Calculations on ordered Na₀.₇₅Li₀.₂₅N₃ (C2/m, #12) with BLYP+D3 (remark: doubtful: it includes the strain energy of another functional's geometry) yield a mixing energy relative to LiN₃ and NaN₃ in the C2/m structure of 9.057 meV atom⁻¹. With RPA@r2SCAN, we obtain for ordered Na₀.₅Li₀.₅N₃ (P2/m, #10) a mixing energy relative to LiN₃ and NaN₃ in the C2/m structure of 20.64 meV atom⁻¹.